We ran DFT-HSE06 on an O vacancy with added H and F near the a-HfO$_2$/a-InGa$_3$Zn$_2$O$_8$ interface (0.7 Å into the a-InGa$_3$Zn$_2$O$_8$ from interface 1) (remark: one site in one model; shallow levels aren't counted) and found that its charge state stable throughout the band gap of amorphous InGa$_3$Zn$_2$O$_8$ is 2 e.